{"formula": "ordered Ga0.75Al0.25N", "sg": "Cm", "case": "Hg-for-Ga substitution (HgGa)", "xc": "r2SCAN, against HSE06's band edges", "acceptor level above the VBM [eV]": 1.12, "deepest defect level measured from the nearest band edge [eV]": 1.12}